## LuInV₂O₈ (I4̄)
PBEsol+U results
energy of mixing from LuVO4 and InVO4 in the I41/a structure: 1.190 meV/atom

## K₂CaCl₄ (C2/m)
r2SCAN+D3(BJ) results
volume: 27.7 Å³/atom

## L21 Cu₂ZnAl
HSE06 results
density of states within about 0.2 eV of the Fermi level: 0.147 states/eV per atom

## Na3Ir3SeS5 (Cm)
r2SCAN results
remark: doubtful
electron effective mass: 0.38 m_e

## SrZn₂Ge₂ (P3̄m1)
HSE12 results
volume: 23.2 Å³/atom

## Ge (Ia-3)
vdW-DF3-opt1 results
density of states within about 0.4 eV of the Fermi level: 0.227 states/eV per atom

## In₄N₃P (P3m1)
r2SCAN results
density: 6.209 g/cm³
mean distance to the nearest neighbour: 2.209 Å
lattice constant a: 3.678 Å
lattice constant c: 12.15 Å
mean distance from the P site to its 4 nearest neighbours: 2.474 Å

## Mg₄ZnO₅ (I4/m)
WC results
electron effective mass: 0.32 m_e

## alpha-arsenic tritelluride, -1.5% [001] uniaxial strain
rVV10 results
lowest optical phonon at the zone centre (negative if imaginary): 40.13 cm⁻¹

## HfZrGe₂O₈ (I4̄m2), biaxially strained by -0.8% in the (100) plane
DD-r2SCANH results
calculated smallest direct gap: 7.576 eV

## WCr₂O₈ (P3̄m1)
PBEsol+DMFT results
largest lasting moment of a d shell in the paramagnet: 0.340 μB
largest instantaneous moment of a d shell: 1.746 μB
mass enhancement of the quasiparticles: 1.359

## In₄AlP₅ (Imm2)
r2SCAN+D3(BJ) results
volume: 24.3 Å³/atom